DFT results

Calculations on an Al-on-In substitution in bixbyite indium(III) oxide (Ia-3) (charge +1, spin 1/2, on the In site with 6 O at a mean 2.19 Å, about C2 symmetry, nucleus: In with 6 O at 2.17 to 2.25 Å, 4.84 Å from the atom with the most spin, mean of 2 alike) with PBEsol on HSE06 geometries (remark: the isotropic part lacks core polarization) yield an isotropic ¹¹⁵In hyperfine coupling a of -8.04 MHz and an axial ¹¹⁵In hyperfine coupling b (A∥ = a + 2b) of 0.44 MHz.